{"formula": "ordered CoSe1.25S0.75", "sg": "R3, #146", "xc": "LDA", "density of states within about 0.4 eV of the Fermi energy [states/eV per atom]": 0.743}
{"formula": "Y2IrRh", "sg": "Fm-3m, #225", "xc": "optB88-vdW", "density of states within about 0.4 eV of the Fermi energy [states/eV per atom]": 0.419}
{"formula": "ScCo4Sn2Ge4(001) slab", "sg": "I-42m, #121", "case": "12.4 Å thick", "xc": "PBEsol", "surface formation energy [J/m²]": 1.47}
{"formula": "Sc4FeGa3", "sg": "P4/mmm, #123", "xc": "PBEsol", "remark": "without LO-TO splitting", "highest-frequency Γ mode without LO–TO splitting [cm^-1]": 313}
{"formula": "niobium oxide arsenate(100) slab", "sg": "P4/n, #85", "case": "9.9 Å thick", "xc": "PBEsol", "surface formation energy [J/m²]": 1.10}
{"formula": "anticotunnite lithia", "case": "Re incorporated on the Li sublattice (3-fold site), 12.5% Re doping", "xc": "PBEsol", "remark": "doubtful", "net magnetic moment of the simulation cell (spin only) [Bohr magnetons]": 0.111, "maximum atom-resolved spin moment [Bohr magnetons]": 0.064}
{"formula": "Fe2Co5Ge", "sg": "Pbam, #55", "xc": "HSE06", "density of states within about 0.4 eV of the Fermi energy [states/eV per atom]": 0.248, "spin polarization around the Fermi energy [%]": -21.98, "maximum atom-resolved spin moment [Bohr magnetons]": 3.242}
{"formula": "Ba2Au6Ge3(10-10) slab", "sg": "P-62m, #189", "case": "20.5 Å thick", "xc": "r2SCAN", "density of states within about 0.2 eV of the Fermi energy [states/eV per atom]": 0.373}
{"formula": "V4GeSiN2", "sg": "P-6m2, #187", "xc": "vdW-DF3-opt2", "remark": "doubtful: it includes the strain energy of another functional's geometry", "formation energy from the elements [eV atom⁻¹]": -0.87}
{"formula": "Ca4OCl6", "sg": "P63mc", "case": "N substituting for O, 1 in 4", "xc": "HSE06", "remark": "doubtful: differences from other cells or methods may come from unequal k-meshes, smearings or other settings", "maximum atom-resolved spin moment [Bohr magnetons]": 0.560}
{"formula": "Au4Sn2Bi3", "sg": "C2/m", "case": "(010) surface, 8.4 Å film", "xc": "PBEsol", "workfunction [eV]": 4.39}
{"formula": "Y2Ni8SiGe", "sg": "Immm, #71", "xc": "LDA", "density of states within about 0.4 eV of the Fermi energy [states/eV per atom]": 0.660}
{"formula": "TaNbMoP3(010) slab", "sg": "Cm, #8", "case": "4.9 Å thick", "xc": "r2SCAN", "density of states within about 0.2 eV of the Fermi energy [states/eV per atom]": 0.400}
{"formula": "LiSc2RuO6", "sg": "P21/c, #14", "xc": "r²SCAN+D3(BJ)", "remark": "not the ground state", "theoretical max. energy gap near EF [eV]": 0.785, "theoretical HOMO-LUMO energy gap ΔEHL [eV]": 0.785}
{"formula": "TaRu2", "sg": "I41/amd, #141", "xc": "HSE06", "theoretical band-gap energy [eV]": 0.00}
{"formula": "ordered Cd0.5Zn0.5O", "sg": "P-4m2, #115", "case": "neutral O vacancy defect (next to 4 Cd), cell size N_atoms = 32", "xc": "r2SCAN", "average outward displacement of the defect's nearest neighbors [Å]": -0.258, "largest atomic shift in the host crystal [Å]": 0.258}
{"formula": "copper(II) molybdate", "sg": "Cmcm, #63", "xc": "PBEsol", "remark": "without LO-TO splitting", "highest-frequency Γ mode without LO–TO splitting [cm^-1]": 948}
{"formula": "bismuth oxysulfide(001) slab", "sg": "Pnnm, #58", "case": "9.5 Å thick", "xc": "r2SCAN", "electron affinity [eV]": 4.03}
{"formula": "ZrPd2In", "case": "(110)-oriented film, with a thickness of about 7 Å", "xc": "r2SCAN", "workfunction [eV]": 4.21}
{"formula": "Sr2AuBi", "sg": "P4/mmm", "case": "neutral Au vacancy, 32-atom cell, from the pure elements", "xc": "r2SCAN", "E_form [eV]": 0.72}
{"formula": "tetragonal silicon disulfide", "sg": "I-42d, #122", "case": "Rh incorporated on the Si sublattice, 1 out of 8", "xc": "LDA", "theoretical max. energy gap near EF [eV]": 1.356, "theoretical HOMO-LUMO energy gap ΔEHL [eV]": 0.000}
{"formula": "Ta2WO6(001) slab", "sg": "P42/mnm, #136", "case": "4.2 Å thick", "xc": "HSE06", "workfunction [eV]": 2.82}
{"formula": "NaTl2AlF6", "sg": "Fm-3m", "case": "Zn substituting for Tl, 1 in 8", "xc": "r²SCAN+D3(BJ)", "substitution energy [eV]": 2.39}
{"formula": "MgHg2ZnTe4(11-20) slab", "sg": "R3m, #160", "case": "6.8 Å thick", "xc": "HSE06", "electron affinity [eV]": 3.61}
{"formula": "LaY3As4", "sg": "Cmmm", "case": "neutral As interstitial, 48-atom cell, from the pure elements", "xc": "PBEsol", "E_form [eV]": 2.60}
{"formula": "NiAs-type magnesium telluride", "case": "Ge incorporated on the Mg sublattice, 1 out of 24", "xc": "PBEsol", "a-axis lattice constant [Å]": 4.178, "lattice constant c [Å]": 6.826, "doped-site bond distance d_avg, averaged over the 6 nearest neighbours [Å]": 2.962, "change in cell volume per atom [%]": 0.166}
{"formula": "Ti5RuFe4(110) slab", "sg": "P4/mmm, #123", "case": "4.2 Å thick", "xc": "r2SCAN", "theoretical band-gap energy [eV]": 0.00}
{"formula": "Sn3Si4", "sg": "C2/m, #12", "case": "neutral Sn antisite on the Si site (site 4 of 4), cell size N_atoms = 42", "xc": "r2SCAN", "average outward displacement of the defect's nearest neighbors [Å]": 0.171, "largest atomic shift in the host crystal [Å]": 0.173}
{"formula": "ordered Sn0.5Si0.5O2", "sg": "F-43m, #216", "xc": "revPBE0", "remark": "doubtful: it includes the strain energy of another functional's geometry", "mixing enthalpy with respect to Fd-3m SiO2 and Fd-3m SnO2 [meV per atom]": 14.69}
{"formula": "CoPtF6", "sg": "R-3, #148", "xc": "r²SCAN+rVV10", "maximum atom-resolved spin moment [Bohr magnetons]": 2.686}
{"formula": "NiFe2Se4", "sg": "C2/m", "case": "(001) surface, 15.6 Å film", "xc": "PBEsol", "surface formation energy [J/m²]": 1.31}
{"formula": "Sc3GeS2", "sg": "P-3m1", "xc": "r2SCAN", "density of states within about 0.4 eV of the Fermi energy [states/eV per atom]": 0.388}